First-principles data

* amorphous InGaZnO4 cooled from the melt at 270 K/ps, Ga atom (bonded to 4 O at 1.78 to 1.90 Å), defect-free, quenched sample 5: DFT-r2SCAN (remark: such values missed their lab check; a learned potential made the glass) quadrupole interaction constant C_Q of the ⁷¹Ga nucleus -21.8 MHz, EFG tensor asymmetry 0.46